Calculated properties

- *AlClI → *AlCl + *I on NiAl(100) (Al-terminated): rev-vdW-DF2 (remark: the saddle is mainly another motion than the bond's breaking) Al-I separation at the saddle point for the dissociating bond 2.90 Å, magnitude of the imaginary frequency at the transition state in the rigid-slab approximation 11 cm-1, net adsorbate charge at the transition state from Bader analysis -0.85 e, zero-point vibrational energy correction to the forward reaction barrier 0.00 eV
- the reaction AlF2I* → AlF2* + I* on Al-terminated D023-ZrAl3(110): rev-vdW-DF2 Al-I separation at the saddle point for the dissociating bond 2.90 Å, magnitude of the imaginary frequency at the transition state in the rigid-slab approximation 3 cm-1, net adsorbate charge at the transition state from Bader analysis -1.17 e, zero-point vibrational energy correction to the forward reaction barrier -0.01 eV
- the reaction AlI3* → AlI2* + I* on Al-terminated γ-TiAl(110) precovered with 8.8 Cl per nm², 1.37 nm² cell: rev-vdW-DF2 (remark: the layer has a lower arrangement that the search missed; the surface itself rearranges; the layer rearranges into a higher form than its reference, and a lower one may exist; the search may have missed a lower arrangement of the layer; may include a further rebuilding of the surface; the layer is metastable) Al-I separation at the saddle point for the dissociating bond 4.11 Å, magnitude of the imaginary frequency at the transition state in the rigid-slab approximation 19 cm-1, net adsorbate charge at the transition state from Bader analysis 0.16 e, zero-point vibrational energy correction to the forward reaction barrier -0.01 eV